When an ordered monolayer of the alcohol C10H5F17O (R-OH → RO* + ½ H2, R = 1H,1H,2H,2H-perfluorodecyl) on bare Al(111) surface (2.42 molecules per nm², 1 per cell) is calculated with optB88-vdW on rev-vdW-DF2 geometries (remark: not checked against measurements; noisy by about 0.05 eV), the work function of the unfunctionalized surface is 4.21 eV.